Calculated properties

Q: What does SevenNet-0 (machine-learned potential) give for a Hf1 N3 Ti1 Zr1(11-20) slab (space group P3m1, no. 156) (7.8 Å thick layer)?
A: The surface energy γ is 2.25 J/m^2.

Task: estimate the DFT (PBEsol) result for an O6 Sr2 Ti1 Zr1(100) slab (space group I4/m, no. 87) (8.4 Å thick layer).
Answer: surface energy γ 1.14 J/m^2

Q: What does PET-MAD-S 1.6 (machine-learned potential) give for the (10-10) surface of Ti2CN (space group P-3m1) (5.2 Å film)?
A: The surface energy γ is 2.69 J/m^2.

Task: estimate the DFT (PBEsol) result for the (11-20) surface of anti-CdCl2-type Cs2O (space group R-3m) (8.3 Å film).
Answer: surface energy γ 0.19 J/m^2

Task: estimate the MACE-MPA-0 (machine-learned potential) result for the (001) surface of ScTaO4 (space group C2/m) (19.5 Å film).
Answer: surface energy γ 0.62 J/m^2

Task: estimate the r2SCAN meta-GGA result for the (100) surface of α-ZrSi (space group Pnma) (10.4 Å film) (remark: doubtful: it includes the strain energy of another functional's geometry).
Answer: surface energy γ 2.48 J/m^2

Q: What does EAM (force field) give for an Ag1 Al3(111) slab (space group Pm-3m, no. 221) (9.3 Å thick layer)?
A: The surface energy γ is 0.95 J/m^2.

Task: estimate the PET-OMat-S (machine-learned potential) result for a C1 Ge4 Si3(11-20) slab (space group P3m1, no. 156) (5.6 Å thick layer).
Answer: surface energy γ 0.53 J/m^2

Task: estimate the WC result for an Au2 Sr1(11-20) slab (space group P6/mmm, no. 191) (12.0 Å thick layer) (remark: doubtful: it includes the strain energy of another functional's geometry).
Answer: surface energy γ 1.03 J/m^2

Q: What does vdW-DF-cx give for the (100) surface of HfCoNiSi2 (space group I-4m2) (7.5 Å film)?
A: The surface energy γ is 2.80 J/m^2.

Task: estimate the DFT (PBE) result for a magnesium tin nitride(11-20) slab (space group P-6m2, no. 187) (5.6 Å thick layer).
Answer: surface energy γ 1.00 J/m^2

Q: What does MACE-MPA-0+D3(BJ) (machine-learned potential) give for the (100) surface of RbCuTe (space group P4/nmm) (4.7 Å film)?
A: The surface energy γ is 0.33 J/m^2.

Q: What does r2SCAN meta-GGA give for a B2 Fe1 Ni1(100) slab (space group Pmn21, no. 31) (6.1 Å thick layer) (remark: doubtful: it includes the strain energy of another functional's geometry)?
A: The surface energy γ is 3.22 J/m^2.

Task: estimate the DFT (PBEsol) result for a (110)-oriented surface of orthorhombic tridymite (silica) (space group C2221, no. 20) (4.4 Å thick layer).
Answer: surface energy γ 0.57 J/m^2
When SiO2 (phase not stated) is measured, the mean surface energy is 0.287 J/m².

Q: What does DFT (PBEsol) give for an ordered Sn0.5Ge0.5O2(010) slab (space group Cmmm, no. 65) (13.1 Å thick layer)?
A: The surface energy γ is 1.11 J/m^2.

Task: estimate the revPBE result for an A-type scandia(0001) slab (16.6 Å thick layer) (remark: doubtful: it includes the strain energy of another functional's geometry).
Answer: surface energy γ 0.11 J/m^2

Task: estimate the DFT-LDA result for the (100) surface of CaMnO3 (space group Pnma) (5.4 Å film) (remark: not the ground state; doubtful: it includes the strain energy of another functional's geometry).
Answer: surface energy γ 1.25 J/m^2

Q: What does SCAN give for the (110) surface of AlN (space group Fm-3m) (7.2 Å film)?
A: The surface energy γ is 3.64 J/m^2.

Q: What does PET-MAD-S 1.6 (machine-learned potential) give for a C54 titanium disilicide(001) slab (space group Fddd, no. 70) (8.6 Å thick layer)?
A: The surface energy γ is 1.95 J/m^2.

Q: What does PET-MAD-S 1.6 (machine-learned potential) give for a Mo2 Nb2 W1(001) slab (space group C2/m, no. 12) (8.2 Å thick layer)?
A: The surface energy γ is 3.18 J/m^2.

Task: estimate the PET-OMat-S (machine-learned potential) result for a Ba1 Ge1 In2 Si1(100) slab (space group I4mm, no. 107) (6.9 Å thick layer).
Answer: surface energy γ 0.37 J/m^2

Q: What does MACE-MPA-0 (machine-learned potential) give for an ordered WSi1.5Ge0.5(010) slab (space group Amm2, no. 38) (9.2 Å thick layer)?
A: The surface energy γ is 1.73 J/m^2.

Task: estimate the r2SCAN meta-GGA result for a NiAs-type SnCu(10-10) slab (7.1 Å thick layer).
Answer: surface energy γ 0.89 J/m^2

Q: What does LAK give for a half-Heusler zirconium nickel tin(110) slab (10.7 Å thick layer) (remark: doubtful: it includes the strain energy of another functional's geometry)?
A: The surface energy γ is 1.82 J/m^2.

Task: estimate the PET-OMAD-S (machine-learned potential) result for a rhodium silicide(010) slab (space group P21/c, no. 14) (4.6 Å thick layer).
Answer: surface energy γ 1.84 J/m^2

Q: What does r2SCAN meta-GGA give for an O6 Sn1 Sr2 Ti1(100) slab (space group I4/m, no. 87) (8.4 Å thick layer)?
A: The surface energy γ is 1.28 J/m^2.

Task: estimate the DFT-LDA result for an ordered Mg0.5Zn0.5O(11-20) slab (space group P3m1, no. 156) (4.9 Å thick layer) (remark: doubtful: it includes the strain energy of another functional's geometry).
Answer: surface energy γ 1.53 J/m^2

Task: estimate the r2SCAN meta-GGA result for an Al1 As1 In2 Sb2(010) slab (space group Imm2, no. 44) (19.9 Å thick layer) (remark: doubtful: it includes the strain energy of another functional's geometry).
Answer: surface energy γ 0.47 J/m^2

Task: estimate the DFT-LDA result for a Na3As-type sodium antimonide(10-10) slab (4.6 Å thick layer) (remark: doubtful: it includes the strain energy of another functional's geometry).
Answer: surface energy γ 0.49 J/m^2

Task: estimate the PET-OMat-S (machine-learned potential) result for a Ba1 Br1 P1 Yb1(11-20) slab (space group R3m, no. 160) (8.9 Å thick layer).
Answer: surface energy γ 0.56 J/m^2

Task: estimate the PET-MAD-S 1.6 (machine-learned potential) result for the (0001) surface of ScZn3 (space group P63/mmc) (6.6 Å film).
Answer: surface energy γ 1.33 J/m^2

Q: What does DFT (PBE) give for a Co1 Ni1 Pt2(110) slab (space group Pmmm, no. 47) (6.5 Å thick layer)?
A: The surface energy γ is 1.72 J/m^2.